Computed values

Formula & Symmetry & Case & Theory & Remark & Result \\
\hline
amorphous In-Ga-Zn oxide (In:Ga:Zn = 2:1:3) & - & In atom (neighbours O at 2.13, 2.19, 2.19, 2.22 and 2.23 Å; H at 1.97 Å; nearest metal Zn at 2.96 Å; 1.97 Å from the defect) at an O vacancy holding one H (charge +1; as H on metal; the missing O was bonded to 4 In; nearest metals In at 2.1 Å, In at 2.2 Å, In at 2.4 Å, In at 2.7 Å and Zn at 3.0 Å) & HSE06 ΔSCF on r2SCAN geometries & not checked against measurements; a learned potential made the glass; without the cell's charged background, about 0.2 eV higher per unit of positive charge & In 3d core-level shift (CLS) from the mean In binding energy in the pristine film -0.25 eV \\
LiAl & Fd-3m, cubic & defect pair of an interstitial N atom and a Li vacancy, in a hole beside the vacant site & LAK + defect scattering theory & not checked against measurements; less reliable, as a host atom has left its site; may not be converged with the cell's size & dilute-limit defect resistivity per at.% 88.7 μΩ cm per at.% \\
a-InGaZnO (In:Ga:Zn = 1:4:1) & - & Ga atom (bonded to 5 O at 1.86 to 2.09 Å), defect-free quenched configuration #7 & DFT-r2SCAN & such values missed their lab check; a learned potential made the glass & ⁷¹Ga quadrupolar coupling constant C_Q -9.9 MHz; quadrupole asymmetry parameter η 0.32 \\
monoclinic HfO2 & P21/c, monoclinic & hafnium–oxygen divacancy, 3-fold Hf-coordinated O site, mean distance 2.08 Å, total magnetic moment 1 μB for q = +1 and 0 μB for q = 0 & DD-r2SCAN & the host also self-traps holes; from an extrapolated curve; such barriers missed their lab check, and real ones can be far lower & hole capture barrier Eb (classical, CCD, initial charge state q = 0) 0.01 eV \\
alpha-Ge & - & substitutional Te impurity, lowest formation energy configuration for each q & DFT-r2SCAN & - & elastic dipole P at charge +2, Fermi level at the valence band maximum, with Pij = P δij (positive for expansion of the host) 8.6 eV \\
wurtzite GaN & P63mc, hexagonal & defect pair of Cd on the Ga site and Mn on the Ga site, defect charge -1, total spin 2, approximate point group Cs & DD-PBE0 on HSE06 geometries & - & total spin population on the Cd atoms 0.00 electrons; total spin population on the Ga atoms 0.11 electrons; total spin population on the Mn atoms 3.76 electrons; total spin population on the N atoms 0.13 electrons \\
the reaction SiH3Cl* → SiH2Cl* + H* on Si-terminated PtSi(011) (axes b < a < c) precovered with 15.8 Si per nm² & - & 1.58 nm² cell & harmonic transition-state theory on optB88-vdW//rev-vdW-DF2 & the same calculation in rev-vdW-DF2 missed its lab check on clean surfaces' barriers; the surface itself rearranges; the layer rearranges into a lower form than its reference; an adsorbed state may be short-lived; the search may have missed a lower arrangement of the layer & log10 of the reverse reaction rate per site in s⁻¹ at unit coverages and 300 °C -5.0 \\
Ru(10-10) with 1.1 F/nm² on the terrace & - & etch step *RuF3 + *F → RuF4(g) (the Ru is an adatom, and takes F from the terrace), periodic surface cell, 0.92 nm² in area & transition-state theory on RPBE//r2SCAN+rVV10 & not checked against measurements; a higher saddle may lie on the way; its electronic state is in doubt; r2SCAN+rVV10's magnetism here may be an artefact; the initial surface has a lower form; the products lie above the transition state & log10 of the barrier-crossing rate constant in s⁻¹ at 25 °C 10.5; log10 of the barrier-crossing rate constant in s⁻¹ at 250 °C 11.4; log10 of the barrier-crossing rate constant in s⁻¹ at 600 °C 11.9 \\
Sb substituting for Si at the coincidence CoSi2–Ta interface (Si-terminated CoSi2(111), bcc Ta(110)) & - & one solute atom per 1.22 nm², with Ta strained 0.5% and -1.5% to fit a 5:8 surface-cell match at 24.7° rotation & DFT-r2SCAN & this method missed its lab check; an idealized interface, with no sites tried inside the Ta; the conductor would break within itself first & Rice-Wang change in work of separation per solute atom, solute on the CoSi2 fracture surface (negative if embrittling) -2.47 eV; solute effect on work of separation, ΔW_sep per unit area, solute on the CoSi2 cleavage surface -0.32 J/m² \\
Mo & Im-3m & Al-Cl pair (Al on Mo's site and Cl on Mo's site), 108-site supercell, 3.07 Å apart, on lattice sites 2.73 Å apart, sharing no host neighbours & RPBE on rescaled r2SCAN geometries & the same calculation in r2SCAN missed its lab check on indium's pairs in Cu and Ag; may not be converged with the k-mesh & binding energy Eb (positive values indicate an attractive interaction) -0.062 eV \\
amorphous Al2O3 on an amorphous SiO2 substrate & - & O atom (bonded to 1 Si at 1.70 Å and 2 Al at 1.78 to 1.86 Å; 4.0 Å from the defect's centre; 0.6 Å into the amorphous Al2O3 from the interface) at an O vacancy with added 2 H (charge +4; 2.4 Å into the amorphous Al2O3 from the interface) in a stack & PBEsol ΔSCF on HSE06 geometries & atoms' shifts narrowly missed their lab check; one small model of the interface; includes a wider rearrangement of the stack; an unsure alignment; atoms move off their sites; the passivant doesn't stay bonded at the defect & O 1s binding energy shift relative to the average inside the defect-free amorphous Al2O3 2.20 eV; initial-state term of the O 1s XPS chemical shift, measured from the mean peak position within the amorphous Al2O3 layer of the model without the defect 1.98 eV; total minus initial-state O 1s BE shift, both measured from the mean line inside the amorphous Al2O3 with the defect absent 0.22 eV \\
Ta4N3 & I4/mmm, tetragonal & carbon trapped by the nitrogen vacancy, most stable of the inequivalent N sites, C next to 6 Ta, N vacancy formation counted, references diamond and pure N & DFT-r2SCAN & not checked against measurements & solution energy without ZPE correction 0.86 eV \\
HfO2 (polar orthorhombic Pca2₁) doped with In on 6.25% of the cation sublattice and charge-balanced by vacancies on 1.56% of O sites & - & lattice-matched to the polar phase's (001) plane under 0% biaxial strain, own minimum-energy orientation, cation disorder from a single Hf30In2O63 SQS & DFT-PBEsol & not checked against measurements & smallest of the three pseudocubic lattice parameters 5.028 Å; intermediate pseudocubic lattice constant 5.061 Å; maximum pseudocubic lattice parameter 5.231 Å \\
SiO2/4H-SiC(11-20) stack & - & C atom (bonded to 3 Si at 1.77 to 1.78 Å; 2.1 Å from the defect's centre; 5.1 Å into the 4H-SiC from the interface) at a Si vacancy (charge -3; spin moment 1 μB; 6.8 Å into the 4H-SiC from the interface) in a stack & HSE06 ΔSCF & atoms' shifts narrowly missed their lab check; one small model of the interface; the mean of any spin-split line & C 1s BE shift (reference: mean peak position inside defect-free 4H-SiC) -3.14 eV \\
HfZrO4 & Pc, monoclinic & defect pair of Mg on the Hf site and an O vacancy, polar orthorhombic phase, Hf and Zr in alternate (001) planes, charge -1, spin 1/2, on the O site with 2 Hf and 1 Zr at a mean 2.11 Å, about C1 symmetry, nucleus: O with 2 Hf at 2.12 to 2.24 Å and 2 Zr at 2.15 to 2.23 Å, 2.23 Å from the atom with the most spin & DFT-HSE06 & - & ¹⁷O hyperfine coupling (Axx + Ayy + Azz)/3 -11.2 MHz; electron–nuclear dipolar coupling constant T for ¹⁷O (A∥ = A_iso + 2T) -1.24 MHz; ¹⁷O NQCC -1.32 MHz; η 0.16; net unpaired spin inside the atomic Voronoi polyhedron 0.010 electrons; s contribution to the site's PAW-sphere spin magnetisation 0.001 electrons \\
Ti replacing Ta in the TiN(001) / a-Ta2O5 / TiN(001) stack with 5.2 O atoms per nm² in excess & - & interface 1, 2.6 Å from the electrode's outermost plane, site bonded to 1 N and 6 O, 8.6×10¹³ /cm² & LAK & one site in one model; only its sign was checked against measurements & ΔΦe, positive for increasing effective work function 0.17 eV \\